At the r²SCAN+SOC level, an arsenic atom occupying a silicon lattice site (site 2 of 7) in Si7C (Pm) (1 of 28 replaced) shows a N(E) within ~0.4 eV of EF of 0.133 states/eV per atom.